At the r2SCAN+rVV10 shifted to the HSE06 gap level, UBr2Cl in Cmcm shows a direct absorption at 589 nm of 6.2 per μm.

At the r²SCAN level, Au-197 Moessbauer spectrometry of Sc2Pt5Au in Pbam, orthorhombic shows a quadrupole splitting (Au) of -1.14 mm/s, a field gradient Vzz (Au) of -10.8 ×10²¹ V/m² and a field gradient's asymmetry (Au) of 0.04.

According to GW (G0W0 from r2SCAN), orthorhombic Cd2SnO4 has a calculated band gap with spin-orbit coupling of 2.27 eV.

According to r2SCAN+SOC, TaNb14Fe in P4/mmm, tetragonal has a magnetic anisotropy constant of -0.013 MJ/m³ and a magnetic anisotropy energy of -0.022 meV per magnetic atom.